DFT results

Formula; Space group; Case; Method; Remark; Result
baddeleyite (O2Zr); -; nickel at the zirconium position, μ_tot(q = +2) = 2 μB, μ_tot(q = +1) = 1 μB, q = +2 in a metastable atomic configuration; HSE; "the same atoms are lower as another defect; from an extrapolated curve; such values missed their lab check"; "Franck–Condon relaxation energy in charge state +2 after a vertical transition from charge state +1 1.02 eV; SHR in charge state +2, from the geometry of charge state +1 26"
alpha-quartz GeO2; -; germanium-site vacancy, μ_tot(q = -2) = 0 μB, μ_tot(q = -3) = 1 μB, q = -2 in a metastable atomic configuration; HISS; "a lower electronic state was found; one charge is never the lowest (negative U); an unsure charge correction; such values missed their lab check"; Franck–Condon relaxation energy in charge state -2 after a vertical transition from charge state -3 5.53 eV
GaInO4Zn; P2/m; pair made of nitrogen at the oxygen position and hydrogen at an interstitial site, cation-ordered structure, O site coordinated by 2 Ga + 2 Zn, average distance 2.03 Å, total magnetic moment 1 μB for q = +1 and 0 μB for q = 0, metastable configuration for q = 0; DD-r2SCAN; "one charge is never the lowest (negative U); the pair isn't bound at some charges; such values missed their lab check"; "Franck–Condon relaxation energy in charge state +1 after a vertical transition from charge state 0 1.22 eV; SHR in charge state +1, from the geometry of charge state 0 45; effective phonon energy at charge +1, +1/0 configuration coordinate 23 meV; Franck–Condon relaxation energy in charge state 0 after a vertical transition from charge state +1 1.42 eV; SHR in charge state 0, from the geometry of charge state +1 46; effective phonon energy at charge 0, +1/0 configuration coordinate 27 meV"
zinc-blende AsGa; -; pair made of an arsenic-on-gallium antisite and hydrogen at an interstitial site, μ_tot(q = +1) = 0 μB, μ_tot(q = 0) = 1 μB, q = +1 in a metastable atomic configuration; r²SCAN; "one charge is never the lowest (negative U); such values missed their lab check"; "Franck–Condon relaxation energy in charge state +1 after a vertical transition from charge state 0 0.11 eV; SHR in charge state +1, from the geometry of charge state 0 5.0; effective phonon energy at charge +1, +1/0 configuration coordinate 20 meV; Franck–Condon relaxation energy in charge state 0 after a vertical transition from charge state +1 0.11 eV; SHR in charge state 0, from the geometry of charge state +1 5.2; effective phonon energy at charge 0, +1/0 configuration coordinate 20 meV"
4H-SiC; P63mc; C on Si's site next to Cl on C's site, on the hexagonal site of C and the quasi-cubic site of Si, net spin 0 μB at charge +3 and 1 μB at charge +2, in a metastable form at charge +2; HSE; such values missed their lab check; "Franck–Condon relaxation energy in charge state +3 after a vertical transition from charge state +2 0.39 eV; SHR in charge state +3, from the geometry of charge state +2 4.7; effective phonon energy at charge +3, +3/+2 configuration coordinate 76 meV; Franck–Condon relaxation energy in charge state +2 after a vertical transition from charge state +3 0.36 eV; SHR in charge state +2, from the geometry of charge state +3 4.5; effective phonon energy at charge +2, +3/+2 configuration coordinate 72 meV"
Si-I; -; pair made of substitutional antimony and interstitial silicon, total magnetization (μB): 1 for q = 0, 0 for q = -1; HISS; "it has rearranged away from the named sites; such values missed their lab check"; "Franck–Condon relaxation energy in charge state 0 after a vertical transition from charge state -1 0.05 eV; SHR in charge state 0, from the geometry of charge state -1 2.4; effective phonon energy at charge 0, 0/-1 configuration coordinate 20 meV; Franck–Condon relaxation energy in charge state -1 after a vertical transition from charge state 0 0.05 eV; SHR in charge state -1, from the geometry of charge state 0 2.4; effective phonon energy at charge -1, 0/-1 configuration coordinate 19 meV"
theta-Al2O3; -; nitrogen at the oxygen position, 3-fold Al-coordinated O site, mean distance 1.83 Å, total magnetic moment 1 μB for q = +2 and 0 μB for q = +1, metastable configuration for q = +1; HSE; such values missed their lab check; "Franck–Condon relaxation energy in charge state +2 after a vertical transition from charge state +1 2.04 eV; SHR in charge state +2, from the geometry of charge state +1 40; effective phonon energy at charge +2, +2/+1 configuration coordinate 46 meV; Franck–Condon relaxation energy in charge state +1 after a vertical transition from charge state +2 1.79 eV; SHR in charge state +1, from the geometry of charge state +2 37; effective phonon energy at charge +1, +2/+1 configuration coordinate 42 meV"
C; Fd-3m; interstitial B, net spin 0 μB at charge -1 and 1 μB at charge -2, in a metastable form at charge -1; r²SCAN; "the same atoms are lower as another defect; one charge would lose its carrier to a band; such values missed their lab check"; "Franck–Condon relaxation energy in charge state -1 after a vertical transition from charge state -2 0.20 eV; SHR in charge state -1, from the geometry of charge state -2 3.1; effective phonon energy at charge -1, -1/-2 configuration coordinate 64 meV; Franck–Condon relaxation energy in charge state -2 after a vertical transition from charge state -1 0.22 eV; SHR in charge state -2, from the geometry of charge state -1 3.1; effective phonon energy at charge -2, -1/-2 configuration coordinate 72 meV"
beta-N4Si3; -; pair made of aluminum at the silicon position and a silicon-on-nitrogen antisite, N site in a shell of 3 Si, mean radius 1.73 Å, charge states +2 and +1 with net moments of 0 μB and 1 μB respectively; HSE; "it has rearranged away from the named sites; one charge is never the lowest (negative U); such values missed their lab check"; "Franck–Condon relaxation energy in charge state +2 after a vertical transition from charge state +1 1.71 eV; SHR in charge state +2, from the geometry of charge state +1 40; effective phonon energy at charge +2, +2/+1 configuration coordinate 39 meV; Franck–Condon relaxation energy in charge state +1 after a vertical transition from charge state +2 1.55 eV; SHR in charge state +1, from the geometry of charge state +2 50; effective phonon energy at charge +1, +2/+1 configuration coordinate 28 meV"
2H-AlN; -; pair made of calcium at the aluminum position and hydrogen at an interstitial site, μ_tot(q = 0) = 0 μB, μ_tot(q = -1) = 1 μB, q = -1 in a metastable atomic configuration; DD-r2SCAN; "one charge is never the lowest (negative U); from an extrapolated curve; such values missed their lab check"; Franck–Condon relaxation energy in charge state -1 after a vertical transition from charge state 0 1.62 eV
monoclinic HfO2; P21/c; Y on Hf's site next to interstitial H, net spin 1 μB at charge +1 and 0 μB at charge 0; HISS; "from an extrapolated curve; such values missed their lab check"; "Franck–Condon relaxation energy in charge state +1 after a vertical transition from charge state 0 1.36 eV; SHR in charge state +1, from the geometry of charge state 0 44"
wurtzite ZnO; P63mc; Sb on Zn's site, net spin 0 μB at charge +3 and 1 μB at charge +2, in a metastable form at charge +3; DD-r2SCAN; "one charge is never the lowest (negative U); such values missed their lab check"; "Franck–Condon relaxation energy in charge state +3 after a vertical transition from charge state +2 1.16 eV; SHR in charge state +3, from the geometry of charge state +2 29; effective phonon energy at charge +3, +3/+2 configuration coordinate 36 meV; effective phonon energy at charge +2, +3/+2 configuration coordinate 31 meV"
cubic GaP; -; tantalum at the gallium position, total magnetization (μB): 0 for q = +2, 1 for q = +1; HISS; such values missed their lab check; "Franck–Condon relaxation energy in charge state +2 after a vertical transition from charge state +1 0.16 eV; SHR in charge state +2, from the geometry of charge state +1 5.6; effective phonon energy at charge +2, +2/+1 configuration coordinate 26 meV; Franck–Condon relaxation energy in charge state +1 after a vertical transition from charge state +2 0.16 eV; SHR in charge state +1, from the geometry of charge state +2 5.5; effective phonon energy at charge +1, +2/+1 configuration coordinate 27 meV"
wurtzite GaN; -; pair made of arsenic at the nitrogen position and fluorine at the nitrogen position, μ_tot(q = +2) = 0 μB, μ_tot(q = +1) = 1 μB, q = +2 in a metastable atomic configuration; HISS; "one charge is never the lowest (negative U); from an extrapolated curve; such values missed their lab check"; Franck–Condon relaxation energy in charge state +1 after a vertical transition from charge state +2 1.50 eV
monoclinic Ga2O3; -; cadmium at the gallium position, Ga site in a shell of 6 O, mean radius 2.00 Å, charge states 0 and -1 with net moments of 1 μB and 0 μB respectively; r²SCAN; "from an extrapolated curve; such values missed their lab check"; "Franck–Condon relaxation energy in charge state 0 after a vertical transition from charge state -1 0.49 eV; SHR in charge state 0, from the geometry of charge state -1 10"